First-principles data

- H-terminated Si(110) (one H per surface Si atom), reaction Si-H* + InMe3 → Si-InMe2* + CH4 (ligand exchange on a hydrogen-ended surface), computational cell spanning 1.25 nm^2: r²SCAN+rVV10 (remark: its k-points omit Γ, so the gap may be too wide) theoretical thin-slab band gap with surface states for the starting surface 2.07 eV, theoretical E_gap (thin slab, incl. surface states, TS) 1.97 eV, theoretical post-reaction bandgap of the thin slab with surface states included and any volatile product desorbed 2.02 eV
- bare α-quartz SiO2(0001), closed by siloxane bridges, reaction AlMe3 → AlMe2* + Me* (dissociative adsorption), 1.44 nm² cell: HSE06-D3(BJ)//r²SCAN+rVV10 (remark: another bond may react more easily; may be largely strain; one edge is a state of the slab's back) theoretical band gap Eg of the thin slab with its surface states in the product-adsorbed configuration 5.75 eV
- (0001) surface of β-Si3N4 terminated by NH2 (6.0 nm⁻²) and NH (6.0 nm⁻²), etch step (*N)SiF3 + H(g) → *N• + SiHF3(g) (H• breaking the last Si-N back bond, from the Si side; once the site has reacted with 2 HF), lateral cell size: 1.50 nm²: HSE06-D3(BJ)//r²SCAN+rVV10 (remark: the saddle covers only a later part of the step) theoretical electronic gap of the thin slab model at the TS geometry, counting surface states 1.44 eV